- SiO₂(101) (α-cristobalite, single SiOH: 4.9 nm⁻²), C atom (in a molecule with no bond to the surface; bonded to 2 H, C and P) of intact adsorbed BuPO3H2, adsorbate coverage of 0.61 per nm²: r2SCAN ΔSCF on r2SCAN+rVV10 geometries (remark: its lab check passed, but had no case like this) C 1s core-electron binding energy (CEBE) from the adsorbate-free substrate's vacuum level on a scale anchored to one measured line 290.75 eV
- rhombohedral-stacked bilayer BN (Ab Bc from bottom to top), under a normal load of 1 GPa, stacking sequence read from the bottom, uppercase = anion: optB86b-vdW (remark: not checked against measurements; sensitive to the choice of valence shells) vertical separation between the closest atomic planes of neighboring layers 3.183 Å
- reactant complex of the gas-phase oxidative addition Ir(acac) + HCl → IrH(acac)Cl, singlet; acac: acetylacetonate: ωB97M-V//ωB97X-D3(BJ) (remark: not checked against measurements) enthalpy change from the free reactants at 298 K -88.1 kJ/mol
- non-crystalline In-Ga oxide of metal composition In:Ga = 1:5, In atom (bonded to 5 O at 2.04 to 2.16 Å), melt-quench model no. 2, without defects: r²SCAN (remark: such values missed their lab check, which had only other elements; a learned potential made the glass) indium-115 quadrupolar coupling C_Q 286 MHz, EFG tensor asymmetry 0.77
- interstitial H near the SiO₂/Si(110) interface, 0.2 Å into Si from interface 1, 1 Si bonds at q = +1, 1 Si bonds at q = -1: HSE06 (remark: one site in one model) total spin moment in charge state 0 1 μB, d(H–Si), shortest bond of the H atom, q = 0 1.48 Å, partial charge of the hydrogen atom from intrinsic atomic orbitals, charge state 0 -0.15 e, peak single-atom spin from Hirshfeld population analysis, on Si, in the 0 charge state 0.40 μB
- cleavage of the Si–C bond in Si(CH₃)₃-CH₃, a molecular model of low-k organosilicate glass, by the OH⁻ ion in water, with 3 extra water molecules treated explicitly, 1 mol L⁻¹ etchant, direct pathway involving no adduct: ωB97M-V/SMD//B3LYP-D4 (remark: this method missed its lab check; the change with temperature is unreliable; B3LYP-D4 and ωB97M-V disagree, so the saddle may be misplaced) Gibbs free energy of activation ΔG‡ at 80 °C for the greatest climb from the reactants or any previously reached minimum 181.8 kJ/mol, per-bond log10 TST rate (rate in s⁻¹) for 1 M etchant at T = 80 °C -14.0
- Mg/O co-substituted wurtzite Al₀.₆₇Sc₀.₃₃N (4.17% of cation sites Mg, 4.17% of anion sites O), fully relaxed, single Al₃₀Sc₁₆Mg₂N₄₆O₂ SQS: GGA-PBEsol longitudinal acoustic velocity along c (open circuit) 8.29 km s⁻¹
- Mo(110)-(2×1)-O (0.5 ML, threefold hollow sites) after adsorption of 10.7 F atoms/nm², reaction 1/2 F2(g) → F(surface), in-plane supercell area: 1.12 nm2: r2SCAN+rVV10 (remark: this method missed its lab check; a rebuilt layer, which a real surface needn't reach) mean reaction energy between zero coverage and this coverage -3.72 eV, ΔE_r averaged over the coverage interval starting at 7.2 nm⁻² and ending at this coverage -3.07 eV
- Sc(CH₃)Cl₂* fragmentation step giving ScCl₂* + CH₃* on an Al₃Sc(111) slab with an Al/Sc mixed termination: r2SCAN+rVV10//rev-vdW-DF2 (remark: the same calculation in rev-vdW-DF2 missed its lab check) forward barrier E_a,fwd, referenced to the adsorbed reactant 0.62 eV
- HfF₄ surface with (100) orientation, reaction HfH3* + F* + H2(g) → HfH4* + HF(g) at a top Hf atom (originally bonded to 6 F), in-plane supercell area: 1.52 nm2: RPBE//r2SCAN+rVV10 (remark: not checked against measurements) reaction energy of the ligand's uptake 1.88 eV
- the gas-phase dissociative ionization e⁻ + B2(OH)4 → B(OH)2⁺ + B(OH)2 + 2 e⁻, parent molecule: tetrahydroxydiboron: CCSD(T)//ωB97X-D3(BJ) (remark: not checked against measurements) thermodynamic threshold (T = 0 K) 11.20 eV
- TiO₂ termination of the clean tetragonal SrTiO₃(001) surface, etch step CH3F(g) → CH3 (on 1 O) + F (on 1 Ti) (CH3F breaking its C-F bond), in-plane supercell area: 1.21 nm2: RPBE//r2SCAN+rVV10 (remark: not checked against measurements) activation barrier relative to the adsorbed state 1.79 eV, transition-state energy vs. reactants at infinite separation 1.72 eV, reverse barrier 2.69 eV
- silicon-alloyed rutile TiO₂ containing 2 Si in place of Ti per 8 formula units, one quasirandom supercell at zero stress, space group Cm, ideal rutile setting a ≤ b, single-domain response at constant strain and 0 K: GGA-PBEsol (remark: the same calculation in r2SCAN+rVV10 missed its lab check; a very soft mode makes the permittivity uncertain along one axis; the cell is polar, so this may be a frozen ferroelectric's response; undoped rutile TiO2 comes out much too soft) average static dielectric constant 225, static κ along the a axis 310, static permittivity ε_b 310, c-axis static κ 53.7
- the reaction CF2C(O)O* → CFC(O)O* + F* on Rh(211): RPBE//rev-vdW-DF2 forward barrier E_a,fwd, referenced to the adsorbed reactant 0.78 eV
- OH⁺ + CoCl₂ + 2e⁻ fragmentation channel of gas-phase CoCl₂(OH) under electron impact: r2SCAN-D4//ωB97X-D3(BJ) (remark: not checked against measurements) thermodynamic threshold (T = 0 K) 15.50 eV
- aqueous-phase Ge-O bond scission by NH₃ in the SiGe oxide model cluster Ge(OH)₃-OSiH₃, 1 M etchant, 3 more waters treated explicitly, associative channel: r2SCAN-D4/SMD//B3LYP-D4 (remark: this method missed its lab check; the change with temperature is unreliable) per-bond log10 TST rate (rate in s⁻¹) for 1 M etchant at T = 80 °C 3.8
- NaCl-type zirconium monoarsenide, r²SCAN geometry: HSE06 + Boltzmann transport with a constant mean free path (remark: the same calculation in r2SCAN missed its lab check; the lattice has imaginary phonons at 295 K in one or more functionals) ordinary low-field Hall coefficient R_H at 295 K (negative for electrons) -1.81 ×10⁻¹⁰ m³/C
- gaseous RuOCl, name: chlorooxoruthenium: PBE0-D3(BJ)//ωB97X-D3(BJ) (remark: not checked against measurements; a ground state's spin is unsure) IE_ad 9.22 eV, EA (vertical) 1.94 eV, AEA 2.44 eV
- amorphous InGaZnO₄ cooled from the melt at 3 K/ps, O atom (bonded to 2 In and 1 Zn at 1.96 to 2.11 Å), melt-quench model no. 8, without defects: LAK on r2SCAN geometries (remark: such values missed their lab check; a learned potential made the glass; the sign means little, as η is near 1) ¹⁷O quadrupole coupling C_Q (eQV_zz/h) 4.44 MHz
- Cr on free-standing pristine 1L h-BN under +6% biaxial strain (tensile): RPBE on r2SCAN+rVV10 geometries (remark: not checked against measurements; assumes that the spin changes freely) trans-sheet penetration energy barrier measured from the as-landed position 4.18 eV
- adsorbate-free Ru(0001), band of the in-plane vibration of H bonded to three Ru (the lower in wavenumber of 2 such; one mode per cell) at the reacting site before the step Me* + H* → CH4 (earlier: CH4 dissociates at a bond to H), slab model with a cell area of 1.0 nm²: GGA-PBEsol (remark: not checked against measurements) IR intensity per cell with the field normal to the surface 0.2 km/mol
- amorphous In-Ga-Zn oxide (In:Ga:Zn = 3:1:2), O atom (bonded to 3 In and 1 Zn at 1.89 to 2.49 Å), defect-free, quenched sample 3: HSE06 on r2SCAN geometries (remark: such values missed their lab check; a learned potential made the glass; the sign means little, as η is near 1) ¹⁷O quadrupole coupling C_Q (eQV_zz/h) -1.68 MHz
- Al/Rh-terminated RhAl(110) with H at the transition state for inward diffusion, H areal density 1.3 nm⁻², path endpoints: lowest-energy sites on the surface and up to 2.15 Å below it: rev-vdW-DF2 z(H) − z(top atoms of clean surface) -0.24 Å, distance from the hydrogen atom to its nearest rhodium neighbor 1.68 Å, distance from the hydrogen atom to its nearest aluminum neighbor 1.82 Å, Bader effective charge of H -0.56 e
- reaction W(C₂H₄)(CO)₅⁺(g) → W(C₂H₄)(CO)₄(g) + CO⁺(g): ωB97M-V//ωB97X-D3(BJ) (remark: not checked against measurements; far from the other functionals) 0 K dissociation energy 8.23 eV